Computed values

formula & symmetry & case & theory & result \\
\hline
Mg2HgZnS4 & I-42m & - & r2SCAN+rVV10 & calculated EP at the smallest direct gap 5.66 eV \\
rhombohedral barium tantalum oxide (Ba₃Ta₂O₈) & R-3m & gap: HSE06, wavelength: 420, thickness: 500 & r2SCAN meta-GGA & calculated EP at the smallest direct gap 0.00 eV \\
monoclinic Zn₂Sn₂As₃P & C2 & gap: HSE06, wavelength: 589, thickness: 500 & r2SCAN+rVV10 & calculated EP at the smallest direct gap 9.42 eV \\
orthorhombic ScSbTe₃ & Pnma & - & r2SCAN+D4 & calculated EP at the smallest direct gap 0.15 eV \\
MgZn2S3 & Cmc21 & - & r2SCAN meta-GGA & calculated EP at the smallest direct gap 11.07 eV \\
triclinic AuSeO₃ & P-1 & - & r2SCAN meta-GGA & calculated EP at the smallest direct gap 0.01 eV \\
rhombohedral Sn₂O₃ (tin sesquioxide) & R-3 & - & r2SCAN meta-GGA & calculated EP at the smallest direct gap 2.73 eV \\
trigonal Ba₃CaNb₂O₉ (barium calcium niobate) & P-3m1 & gap: HSE06, wavelength: 589, thickness: 500 & r2SCAN meta-GGA & calculated EP at the smallest direct gap 0.00 eV \\
monoclinic Ga₂Te₃ (gallium(III) telluride) & Cc & - & r2SCAN meta-GGA & calculated EP at the smallest direct gap 0.16 eV \\
triclinic Rb₂Sb₄S₇ & P-1 & - & r2SCAN meta-GGA & calculated EP at the smallest direct gap 0.01 eV \\
Li7W5O16 & P1 & - & r2SCAN+U & calculated EP at the smallest direct gap 0.05 eV; calculated absorption onset offset E_onset − Eg 0.02 eV; birefringence at a wavelength of 589 nm 0.302; optical constant n at 589 nm 2.47 \\
cubic CaF₂ (calcium fluoride) & Fm-3m & - & r2SCAN+rVV10 & calculated EP at the smallest direct gap 7.93 eV; calculated absorption onset offset E_onset − Eg 0.27 eV \\